Calculated properties

According to DFT-LDA, SnTaS₄ in P3m1, No. 156 has a density of states within about 0.2 eV of the Fermi level of 0.344 states/eV per atom.
At the PW91 level, AgAlTe₂ (silver aluminum ditelluride) in P3̄m1, No. 164 ((0001) in-plane biaxial strain of +3%) (remark: doubtful) shows a density of states within about 0.2 eV of the Fermi level of 0.179 states/eV per atom.
At the optB88-vdW level, Si₄C₃Ge in Cm, No. 8 (+2% [001] uniaxial strain) shows a density of states within about 0.2 eV of the Fermi level of 0.115 states/eV per atom.
At the rev-vdW-DF2 level, Ge₂SiC in P3m1, No. 156 shows a density of states within about 0.2 eV of the Fermi level of 0.420 states/eV per atom and a mean Fermi velocity of 6.087 10⁵ m/s.
At the r2SCAN meta-GGA level, alpha-tungsten silicide (+1% [001] uniaxial strain) shows a density of states within about 0.2 eV of the Fermi level of 0.072 states/eV per atom.
According to DFT (PBEsol), MoN (molybdenum mononitride) in P6₃/mmc, No. 194 ((0001) in-plane biaxial strain of -2.4%) has a density of states within about 0.2 eV of the Fermi level of 0.357 states/eV per atom, an energy relative to the unstrained cell of 28.18 meV/atom and a mean in-plane stress, positive in tension of -19.98 GPa.
According to DFT (PBEsol), TiNbO₄ in P4̄m2, No. 115 (6 GPa) has a density of states within about 0.2 eV of the Fermi level of 0.705 states/eV per atom, a spin polarisation near the Fermi level of 83.90 % and a largest spin moment on one atom of 0.344 μB.
At the DFT (PBEsol) level, PtAl₂ (platinum dialuminide) in Fm3̄m, No. 225 (using the PtIn₂ cell parameters) shows a density of states within about 0.2 eV of the Fermi level of 0.456 states/eV per atom and a mean Fermi velocity of 9.244 10⁵ m/s.